DFT results

crystal  symmetry  system  method  remark  result
Pd<sub>5</sub>Ca  P6/mmm, #191  lattice parameters set to SrPd<sub>5</sub> values  PBEsol  -  mean nearest-neighbor separation 2.742 Å; average distance from the Ca site to its 18 nearest neighbors 3.334 Å
GaSc<sub>2</sub>Y<sub>3</sub>N<sub>6</sub>  P4/mmm, #123  lattice parameters set to Y<sub>3</sub>Sc<sub>2</sub>InN<sub>6</sub> values  HSE06  -  mean nearest-neighbor separation 2.335 Å; average distance from the Ga site to its 6 nearest neighbors 2.352 Å
PtCoSe<sub>4</sub>  P2/m, #10  +3% axial strain along [010] at fixed cross-section  r2SCAN+rVV10  -  mean nearest-neighbor separation 2.409 Å; shortest Co–neighbor distance in the first coordination shell 2.374 Å; longest Co–neighbour distance in the first coordination sphere 2.411 Å
CGe<sub>2</sub>Si<sub>5</sub>  P3m1, #156  +2.25% shear deformation between [11-20] and [1-100]  r2SCAN  -  mean nearest-neighbor separation 2.219 Å; shortest C–neighbor distance in the first coordination shell 2.016 Å; longest C–neighbour distance in the first coordination sphere 2.257 Å
Zn<sub>2</sub>MgSSe<sub>2</sub>  P3m1, #156  lattice parameters set to MgCd<sub>2</sub>SSe<sub>2</sub> values  r2SCAN  -  mean nearest-neighbor separation 2.441 Å; average distance from the Zn site to its 6 nearest neighbors 2.817 Å
Al<sub>2</sub>In<sub>3</sub>P<sub>3</sub>Sb<sub>2</sub>  R3m, #160  lattice parameters set to In<sub>3</sub>Al<sub>2</sub>P<sub>3</sub>As<sub>2</sub> values  r2SCAN  -  mean nearest-neighbor separation 2.460 Å; average distance from the Sb site to its 4 nearest neighbors 2.612 Å
Ba<sub>2</sub>FrF<sub>5</sub>  I4/mmm, #139  lattice parameters set to FrPb<sub>2</sub>F<sub>5</sub> values  r2SCAN  -  mean nearest-neighbor separation 2.544 Å; average distance from the Ba site to its 5 nearest neighbors 2.464 Å
TeS<sub>2</sub>  C2, #5  +4.5% shear deformation between [001] and [010]  HSE06+D3  -  mean nearest-neighbor separation 2.175 Å; shortest Te–neighbor distance in the first coordination shell 2.417 Å; longest Te–neighbour distance in the first coordination sphere 2.419 Å
ordered AlP<sub>0.6</sub>Sb<sub>0.4</sub>  R3m, #160  (10-10)-plane biaxial strain: -4.5%, cell clamped out of plane  r2SCAN  -  mean nearest-neighbor separation 2.372 Å; shortest P–neighbor distance in the first coordination shell 2.293 Å; longest P–neighbour distance in the first coordination sphere 2.399 Å
CuC2N2Se2  P-1  on the lattice of CuC2N2S2  r2SCAN+D3(BJ)  -  mean nearest-neighbor separation 1.436 Å; mean distance between the Se site and its first-shell neighbors 1.775 Å
Sn<sub>2</sub>YLa  P4/mmm, #123  lattice parameters set to LaYAl<sub>2</sub> values  r2SCAN  -  mean nearest-neighbor separation 3.167 Å; average distance from the Sn site to its 13 nearest neighbors 3.380 Å
MgSn<sub>4</sub>S<sub>5</sub>  R-3m, #166  lattice parameters set to Pb<sub>4</sub>MgS<sub>5</sub> values  r2SCAN  -  mean nearest-neighbor separation 2.892 Å; average distance from the Sn site to its 6 nearest neighbors 2.958 Å
Co2NiAl3  C2/m  -4.5% biaxial strain in the (001) plane, other dimensions held  r2SCAN  -  mean nearest-neighbor separation 2.326 Å; shortest Co–neighbor distance in the first coordination shell 2.332 Å; longest Co–neighbour distance in the first coordination sphere 2.928 Å
In<sub>4</sub>Hg<sub>4</sub>Sr<sub>3</sub>Ba  Pm, #6  lattice parameters set to BaSr<sub>3</sub>Zn<sub>4</sub>In<sub>4</sub> values  r2SCAN  -  mean nearest-neighbor separation 3.007 Å; mean distance between the Hg site and its first-shell neighbors 2.911 Å
LaSc2In2N5  Imm2  on the lattice of YSc2In2N5  r2SCAN  -  mean nearest-neighbor separation 2.231 Å; average distance from the La site to its 6 nearest neighbors 2.446 Å
ordered W<sub>1.5</sub>Mo<sub>0.5</sub>Co  Fmm2, #42  lattice parameters set to Nb<sub>3</sub>MoCo<sub>2</sub> values  r2SCAN  -  mean nearest-neighbor separation 2.545 Å; average distance from the W site to its 15 nearest neighbors 2.949 Å
Zn<sub>2</sub>Au<sub>2</sub>Ba<sub>3</sub>As<sub>4</sub>  P-3m1, #164  +3% axial strain along [1-100] at fixed cross-section  r2SCAN  -  mean nearest-neighbor separation 2.799 Å; shortest As–neighbor distance in the first coordination shell 2.537 Å; longest As–neighbour distance in the first coordination sphere 2.773 Å
cubic ZnSe  -  (110)-plane biaxial strain: +2%, cell clamped out of plane  r2SCAN  -  mean nearest-neighbor separation 2.480 Å; shortest Se–neighbor distance in the first coordination shell 2.480 Å; longest Se–neighbour distance in the first coordination sphere 2.492 Å
rhombohedral Sb<sub>2</sub>Te<sub>3</sub>  -  +2.4% shear deformation between [11-20] and [0001]  r2SCAN+D3(BJ)  -  mean nearest-neighbor separation 3.023 Å; shortest Sb–neighbor distance in the first coordination shell 2.991 Å; longest Sb–neighbour distance in the first coordination sphere 3.167 Å
RuYRbH<sub>6</sub>  F-43m, #216  lattice parameters set to KYRuH<sub>6</sub> values  r2SCAN  -  mean nearest-neighbor separation 1.903 Å; average distance from the Rb site to its 12 nearest neighbors 2.578 Å
SnTaTiSe<sub>6</sub>  P3m1, #156  lattice parameters set to HfTaSnSe<sub>6</sub> values  r2SCAN+D3(BJ)  -  mean nearest-neighbor separation 2.631 Å; average distance from the Ti site to its 6 nearest neighbors 2.585 Å
Zn<sub>2</sub>AgLu  R-3m, #166  lattice parameters set to LaAgZn<sub>2</sub> values  r2SCAN  -  mean nearest-neighbor separation 2.790 Å; average distance from the Lu site to its 8 nearest neighbors 3.184 Å
Hf<sub>3</sub>C<sub>2</sub>F  P-3m1, #164  lattice parameters set to Hf<sub>3</sub>C<sub>2</sub>N values  r2SCAN  -  mean nearest-neighbor separation 2.227 Å; average distance from the F site to its 6 nearest neighbors 2.454 Å
FeLa<sub>3</sub>Sb  P4mm, #99  -  r2SCAN  doubtful  mean nearest-neighbor separation 2.699 Å